DFT results

When Zr6Pt16Si7 in Fm-3m (compare: mixture) is calculated with RPBE against the same mixture, the RPBE energy relative to the mixture of competing phases is 50 meV per atom.
When CaAl2O4 in P21/m (compare: mixture) is calculated with RPBE against the same mixture, the RPBE energy relative to the mixture of competing phases is 49 meV per atom.
We ran RPBE against the same mixture on MnNiSn in F-43m (compare: mixture) and found that its RPBE energy relative to the mixture of competing phases is 35 meV per atom.
We ran RPBE against the same mixture on NaTl-type LiIn (compare: mixture) and found that its RPBE energy relative to the mixture of competing phases is 13 meV per atom.
We ran RPBE against the same mixture on LiAl(SO4)2 in P-4 (compare: mixture) and found that its RPBE energy relative to the mixture of competing phases is -12 meV per atom.
We ran RPBE against the same mixture on Co7Ge in Im-3m (compare: mixture) and found that its RPBE energy relative to the mixture of competing phases is 81 meV per atom.
When TlLu(PO4)2 in C2/m (compare: mixture) is calculated with RPBE against the same mixture, the RPBE energy relative to the mixture of competing phases is 11 meV per atom.
We ran RPBE against the same mixture on K2CaY2Se5 in R3m (compare: mixture) and found that its RPBE energy relative to the mixture of competing phases is 36 meV per atom.